- 4H-silicon carbide, Co_{Si}, on the hexagonal site of Si, net spin 4 μB at charge -1 and 3 μB at charge -2: HISS (remark: the spin is unsure; such values missed their lab check) vertical luminescence energy for conduction-band electron capture, initial defect charge -1 1.43 eV, E_abs for electron photoemission to the conduction band from q = -2 (vertical) 2.03 eV, vertical emission energy for radiative hole capture at charge state -2 1.66 eV, E_abs for hole photoemission to the valence band from q = -1 (vertical) 2.25 eV
- β-gallium oxide, C_{O}, on the O site with 3 Ga neighbours at a mean 1.87 Å, net spin 0 μB at charge +2 and 1 μB at charge +1, in a metastable form at charge +2: DFT-r2SCAN (remark: one charge is never the lowest (negative U); a lower electronic state was found; such energies were too low in their lab check) vertical luminescence energy for conduction-band electron capture, initial defect charge +2 1.02 eV
- baddeleyite-type hafnium oxide, Ru_{i}, net spin 1 μB at charge +1 and 0 μB at charge 0: HISS (remark: the host also self-traps holes; such values missed their lab check) vertical emission energy for radiative hole capture at charge state 0 3.77 eV, E_abs for hole photoemission to the valence band from q = +1 (vertical) 5.69 eV
- corundum (alumina), Se_{O}, net spin 0 μB at charge +2 and 1 μB at charge +1: HISS (remark: one charge is never the lowest (negative U); a lower electronic state was found; such values missed their lab check) vertical luminescence energy for conduction-band electron capture, initial defect charge +2 3.54 eV, E_abs for electron photoemission to the conduction band from q = +1 (vertical) 9.03 eV, vertical emission energy for radiative hole capture at charge state +1 0.42 eV, E_abs for hole photoemission to the valence band from q = +2 (vertical) 5.91 eV
- beta-silicon nitride in P63/m, #176, Os_{Si}, net spin 1 μB at charge +1 and 0 μB at charge 0: HISS (remark: such values missed their lab check) vertical luminescence energy for conduction-band electron capture, initial defect charge +1 4.04 eV, E_abs for electron photoemission to the conduction band from q = 0 (vertical) 5.50 eV, vertical emission energy for radiative hole capture at charge state 0 1.13 eV, E_abs for hole photoemission to the valence band from q = +1 (vertical) 2.59 eV
- AlN (aluminum nitride), C_{N}, net spin 1 μB at charge +4 and 0 μB at charge +3: DFT-HSE06 (remark: it has rearranged away from the named sites; one charge is never the lowest (negative U); an unsure charge correction; such energies were too low in their lab check) vertical luminescence energy for conduction-band electron capture, initial defect charge +4 3.92 eV, E_abs for hole photoemission to the valence band from q = +4 (vertical) 1.68 eV
- GaN (gallium nitride), H_{i}-Sc_{Ga}, net spin 1 μB at charge 0 and 0 μB at charge -1: DFT-HSE06 (remark: one charge is never the lowest (negative U); the pair isn't bound at some charges; such energies were too low in their lab check) vertical luminescence energy for conduction-band electron capture, initial defect charge 0 0.54 eV, E_abs for electron photoemission to the conduction band from q = -1 (vertical) 2.43 eV, vertical emission energy for radiative hole capture at charge state -1 0.79 eV, E_abs for hole photoemission to the valence band from q = 0 (vertical) 2.67 eV
- diamond cubic Si in Fd-3m, Mg on Si's site, net spin 3 μB at charge +1 and 2 μB at charge 0: DD-r²SCAN (remark: the spin is unsure; such values missed their lab check) vertical luminescence energy for conduction-band electron capture, initial defect charge +1 0.83 eV, E_abs for electron photoemission to the conduction band from q = 0 (vertical) 1.08 eV, vertical emission energy for radiative hole capture at charge state 0 0.07 eV, E_abs for hole photoemission to the valence band from q = +1 (vertical) 0.32 eV
- monoclinic zirconia, Ge_{Zr}, net spin 0 μB at charge 0 and 1 μB at charge -1: DFT-HSE06 (remark: one charge is never the lowest (negative U); the host also self-traps holes; such energies were too low in their lab check) vertical emission energy for radiative hole capture at charge state -1 2.08 eV
- Ge (germanium), Va_{Ge}-C_{Ge}, net spin 2 μB at charge -2 and 1 μB at charge -3: DFT-HSE06 (remark: the spin is unsure; less sure for a partly filled level; depends on the cell's size; such energies were too low in their lab check) vertical luminescence energy for conduction-band electron capture, initial defect charge -2 0.11 eV, E_abs for electron photoemission to the conduction band from q = -3 (vertical) 0.23 eV, vertical emission energy for radiative hole capture at charge state -3 0.56 eV, E_abs for hole photoemission to the valence band from q = -2 (vertical) 0.68 eV
- InGaZnO4 in P2/m, Ir on Ga's site, with its cations ordered, net spin 1 μB at charge +3 and 0 μB at charge +2: HISS (remark: such values missed their lab check) vertical luminescence energy for conduction-band electron capture, initial defect charge +3 2.75 eV, E_abs for hole photoemission to the valence band from q = +3 (vertical) 1.30 eV
- zinc-blende Si0.5Ge0.5, Hg_{Si}, an ordered alloy, net spin 1 μB at charge -1 and 0 μB at charge -2: DFT-r2SCAN (remark: less sure for a partly filled level; such energies were too low in their lab check) vertical luminescence energy for conduction-band electron capture, initial defect charge -1 0.23 eV, E_abs for electron photoemission to the conduction band from q = -2 (vertical) 0.33 eV, vertical emission energy for radiative hole capture at charge state -2 0.44 eV, E_abs for hole photoemission to the valence band from q = -1 (vertical) 0.54 eV
- hexagonal lanthanum oxide in P-3m1, #164, H_{i}, net spin 1 μB at charge 0 and 0 μB at charge -1, in a metastable form at charge 0: DD-r²SCAN (remark: one charge is never the lowest (negative U); such values missed their lab check) vertical luminescence energy for conduction-band electron capture, initial defect charge 0 2.48 eV, E_abs for electron photoemission to the conduction band from q = -1 (vertical) 5.04 eV
- alpha-quartz silica, Si_{i}, net spin 0 μB at charge +2 and 1 μB at charge +1, in a metastable form at charge +2: HISS (remark: such values missed their lab check) vertical luminescence energy for conduction-band electron capture, initial defect charge +2 1.89 eV, E_abs for electron photoemission to the conduction band from q = +1 (vertical) 7.14 eV, vertical emission energy for radiative hole capture at charge state +1 1.83 eV, E_abs for hole photoemission to the valence band from q = +2 (vertical) 7.09 eV
- CuAu-I ordered InGaAs2 in P-4m2, Tc on Ga's site, net spin 1 μB at charge +1 and 0 μB at charge 0: DFT-HSE06 (remark: such energies were too low in their lab check) vertical luminescence energy for conduction-band electron capture, initial defect charge +1 0.30 eV, E_abs for electron photoemission to the conduction band from q = 0 (vertical) 0.45 eV, vertical emission energy for radiative hole capture at charge state 0 0.18 eV, E_abs for hole photoemission to the valence band from q = +1 (vertical) 0.33 eV
- HfZrO4 in Pc, interstitial H, net spin 0 μB at charge +1 and 1 μB at charge 0: DFT-r2SCAN (remark: one charge is never the lowest (negative U); the host also self-traps holes; such energies were too low in their lab check) vertical emission energy for radiative hole capture at charge state 0 3.23 eV
- c-indium oxide, vanadium-for-In substitution, on the In site with 6 O neighbours at a mean 2.19 Å, net spin 0 μB at charge +2 and 1 μB at charge +1: HISS (remark: such values missed their lab check) vertical luminescence energy for conduction-band electron capture, initial defect charge +2 0.62 eV, E_abs for electron photoemission to the conduction band from q = +1 (vertical) 3.14 eV